DFT results

[DFT (LDA)] Hg3S4Se2Zn3 (P1, #1) (remark: doubtful: it includes the strain energy of another functional's geometry): E_mix (ref. Hg3S2Se and Zn3S2Se, both Cm) = 18.43 meV per atom